cubic cesium zirconium iodide in Fm-3m, cubic, (111)-oriented surface, 13.3 Å thick film
functional: SCAN
electron affinity χ: 3.67 eV

orthorhombic ordered In<sub>0.5</sub>Al<sub>0.5</sub>Bi in Amm2, orthorhombic, (010)-oriented surface, 12.1 Å thick film
functional: r2SCAN
remark: doubtful
DOS within ~0.2 eV of E<sub>F</sub>: 0.562 states/eV per atom

Sn<sub>3</sub>SSe<sub>5</sub>, 2D sheet
functional: PBE
remark: doubtful
valence band maximum below the vacuum level: 5.95 eV

ScGe2SbS5 in P3m1, sheet, 1 layer
functional: HSE06
remark: doubtful
valence band maximum below the vacuum level: 6.73 eV